Q: What does HSE06 give for Li3MoO3F3 (R3)?
A: The enthalpy of formation is -2.59 eV/atom.

Q: What does r2SCAN+SOC give for BaSr2Pd (Cmcm)?
A: The enthalpy of formation is -0.34 eV/atom.

Task: estimate the r2SCAN+SOC result for V4W5 (I4/mmm).
Answer: enthalpy of formation -0.07 eV/atom

Task: estimate the r2SCAN result for InGa5PAs5 (P1).
Answer: enthalpy of formation -0.44 eV/atom

Q: What does LDA give for HfSeHBr (R3m) (remark: doubtful: it includes the strain energy of another functional's geometry)?
A: The enthalpy of formation is -1.32 eV/atom.

Q: What does r2SCAN give for GaAlS2Se (Cm)?
A: The enthalpy of formation is -0.98 eV/atom.

Task: estimate the HSE06 result for Ca2PtO4 (Pbam).
Answer: enthalpy of formation -2.04 eV/atom

In the lab, GeSe2 (phase not stated) shows a formation enthalpy of -93.2 kJ/mol, or -0.32198 eV/atom (298.15 K).
Q: What does r2SCAN give for GeSe2 (P4_12_12)?
A: The enthalpy of formation is -0.25 eV/atom.

Task: estimate the r2SCAN result for VNi3 (P6_3/mmc).
Answer: enthalpy of formation -0.20 eV/atom

Q: What does WC give for ZrVN2 (P3m1)?
A: The enthalpy of formation is -1.47 eV/atom.

Task: estimate the r2SCAN result for Zr8N8TeSe3 (Imm2).
Answer: enthalpy of formation -1.87 eV/atom

Q: What does HSE06 give for Cs2Fe4Sb3P (Amm2) (remark: doubtful: it includes the strain energy of another functional's geometry)?
A: The enthalpy of formation is 0.07 eV/atom.

Q: What does PBEsol give for SrIr2In2 (P4/nmm)?
A: The enthalpy of formation is -0.19 eV/atom.

Q: What does r2SCAN+D3(BJ) give for a sheet of PbMnBr4 (P2/m) (1 layer)?
A: The enthalpy of formation is -1.26 eV/atom.

Q: What does LDA give for SrNi2Si2 (I4/mmm) (remark: doubtful: it includes the strain energy of another functional's geometry)?
A: The enthalpy of formation is -0.64 eV/atom.

Q: What does r2SCAN give for ScIn3Ga2Al4N10 (C2)?
A: The enthalpy of formation is -0.97 eV/atom.

Q: What does BEEF-vdW give for YFe4Sn6 (I-42m) (remark: doubtful: it includes the strain energy of another functional's geometry)?
A: The enthalpy of formation is -0.06 eV/atom.

Q: What does HSE06 give for VPd3 (P63/mmc) (remark: doubtful: it includes the strain energy of another functional's geometry)?
A: The enthalpy of formation is -0.42 eV/atom.

Q: What does vdW-DF2 give for LaIrGe (P2_13) (remark: doubtful: it includes the strain energy of another functional's geometry)?
A: The enthalpy of formation is -0.75 eV/atom.

Task: estimate the PBEsol result for AgAlSnSe4 (Imma).
Answer: enthalpy of formation -0.48 eV/atom

Task: estimate the mBEEF result for Nb4Pt (Fmmm) (remark: doubtful: it includes the strain energy of another functional's geometry).
Answer: enthalpy of formation -0.26 eV/atom

Q: What does r2SCAN give for BaSr3Mg2Si4O14 (Cm)?
A: The enthalpy of formation is -3.28 eV/atom.

Task: estimate the PET-OMat-S (machine-learned potential) result for CsCl-type GdCu.
Answer: enthalpy of formation -0.21 eV/atom

Task: estimate the LDA result for In2S2Se (C2/c) (remark: doubtful: it includes the strain energy of another functional's geometry).
Answer: enthalpy of formation -0.62 eV/atom